At the r2SCAN level, orthorhombic AuAg2Sr in Cmcm shows a partial DOS of Sr 4d states at E_F per eV and Sr atom of 0.38, a partial DOS of Ag 4d states at E_F per eV and Ag atom of 0.027 and a partial DOS of Au 5d states at E_F per eV and Au atom of 0.048.
According to r2SCAN, tetragonal AlZn2Mg5Ca2 in P4/mbm has an average Bader volume per Ca atom of 15.8 Å^3, an average Bader volume per Mg atom of 14.8 Å^3, an average Bader volume per Zn atom of 39.8 Å^3 and an average Bader volume per Al atom of 45.2 Å^3.